compound & symmetry & system & theory & remark & result \\
\hline
N1 Sc4 & No. 64 & - & PBEsol & - & density of electronic states g(E) within roughly 0.2 eV on either side of the Fermi level 1.809 states/eV per atom \\
H6 K1 Mn1 Na1 & No. 129 & - & LDA & doubtful & hole effective mass (harmonic mean over directions) 2.126 mₑ \\
Al1 Ni1 Zn2 & No. 194 & constrained to the PtZn2Al lattice & PBEsol+DMFT & - & largest local d moment surviving at long times in the paramagnet 0.016 μ_B; maximum instantaneous local moment of a d shell 0.919 μ_B; quasiparticle mass enhancement 1.085 \\
Zr2InN & P63/mmc & +4.5% shear strain between [0001] and [1-100] & PBEsol & - & density of electronic states g(E) within roughly 0.2 eV on either side of the Fermi level 0.411 states/eV per atom; strain energy 9.992 meV/atom; shearing stress (τ) 4.134 GPa \\